DFT results

| crystal | system | method | shortest bond length between an C atom of the adsorbate and an W atom of the surface [Å] |
|---|---|---|---|
| pyrrole adsorbed on bare W(110) | not dissociated, surface concentration 0.88E14 cm-2 | rev-vdW-DF2 | 2.19 |